Computed values

Calculations on tetragonal TaPd (space group P4/nmm) (after r2SCAN structural relaxation) with DFT-HSE06 yield an average Fermi velocity of 7.12 ×10⁵ m/s.